Computed values

HfTiGa2 in P4/mmm, W substituting for Hf, 1 in 8 by r2SCAN+SOC (remark: doubtful: it includes the strain energy of another functional's geometry) → substitution energy 1.3 eV
CoFeZr$_{4}$ in I422, Hf$_{\mathrm{Zr}}$, 1 in 16 by DFT-HSE06 → substitution energy 0.0 eV
Hf$_{6}$C in P$\bar{3}$1m, Ge$_{\mathrm{C}}$, 1 in 4 by PET-OMat-S (machine-learned potential) → substitution energy 3.1 eV
Nb$_{5}$Si$_{3}$ (pentaniobium trisilicide) in Fmmm, As$_{\mathrm{Si}}$ (9-fold site), 1 in 12 by OFR2 (remark: doubtful: it includes the strain energy of another functional's geometry) → substitution energy 0.5 eV
Ir$_{7}$Ti$_{4}$Si$_{6}$ in Im$\bar{3}$m, Ti-site vanadium, 1 in 8 by DFT (LDA) (remark: doubtful: it includes the strain energy of another functional's geometry) → substitution energy 1.6 eV
Sn$_{2}$NiAuPd in P3m1, Sb$_{\mathrm{Sn}}$ (next to 3 Ni and 3 Pd), 1 in 12 by AM05 (remark: doubtful: it includes the strain energy of another functional's geometry) → substitution energy 0.4 eV
In6P3AsSb2 in Pm, Se substituting for P (site 2 of 3), 1 in 6 by DFT-HSE06 (remark: doubtful: it includes the strain energy of another functional's geometry) → substitution energy 0.0 eV
GaMg$_{2}$SbN$_{4}$ in Pmn2$_{1}$, Pb$_{\mathrm{Ga}}$, 1 in 4 by DFT-r2SCAN → substitution energy 3.7 eV
MgPb3Sn2Te6 in P-1, Bi substituting for Te (next to 3 Pb and 3 Sn), 1 in 18 by DFT-HSE06 → substitution energy 1.4 eV
Mn$_{4}$As$_{6}$S$_{3}$ in R3m, P$_{\mathrm{As}}$ (site 2 of 4), 1 in 12 by AM05 (remark: doubtful: it includes the strain energy of another functional's geometry) → substitution energy -0.4 eV
WGe$_{2}$ (tungsten digermanide) in I4/mmm, Cr$_{\mathrm{Ge}}$, 1 in 18 by SevenNet-l3i5 (machine-learned potential) → substitution energy 0.8 eV
Ti$_{3}$Zr$_{2}$Si$_{4}$ in P2$_{1}$/c, Ge$_{\mathrm{Si}}$ (next to 1 Si, 5 Ti and 3 Zr), 1 in 16 by DFT-r2SCAN → substitution energy 0.2 eV
rock-salt ZnO in Fm-3m, Pt substituting for Zn, 1 in 27 by r2SCAN+SOC → substitution energy 4.2 eV
KNbO3 in Amm2, Ru substituting for Nb, 1 in 8 by MACE-MPA-0 (machine-learned potential) → substitution energy 6.6 eV
SC16 gallium(III) arsenide, Ge$_{\mathrm{As}}$, 1 in 16 by SevenNet-l3i5 (machine-learned potential) → substitution energy 0.7 eV
Ni$_{2}$ScGe$_{3}$ in Fmmm, Co$_{\mathrm{Ni}}$ (5-fold site), 1 in 8 by DFT (LDA) (remark: doubtful: it includes the strain energy of another functional's geometry) → substitution energy 0.1 eV